{"formula": "Si dangling bond (backed by three N) with the Si replaced by P, near the interface of Si3N4 on the polar faces of Al0.25Ga0.75N", "case": "1.0 Å into the amorphous Si3N4 from interface 2, the N face, (000-1), of Al0.25Ga0.75N against Si3N4", "xc": "TASK", "remark": "one site in one model; the defect moves or rebonds away from this site; the same calculation in HSE06 missed its lab check", "thermodynamic charge transition level ε(+2/0) referenced to the Al0.25Ga0.75N valence band maximum [eV]": 1.40}
{"formula": "near-interface Ga dangling bond (3 × N back bonds) with SH added, SiO2 on polar Al0.25Ga0.75N faces", "case": "0.6 Å into the Al0.25Ga0.75N from interface 1, the metal face, (0001), of Al0.25Ga0.75N against SiO2", "xc": "HISS", "remark": "one site in one model; a lower structure may be missing; the passivant also bonds to other atoms; the passivant doesn't stay bonded at the defect; the defect moves or rebonds away from this site; a nearby site is lower; a lower state of another sort isn't counted; its depth differs with its charge; the same calculation in HSE06 missed its lab check", "thermodynamic charge transition level ε(+1/0) referenced to the Al0.25Ga0.75N valence band maximum [eV]": 1.64}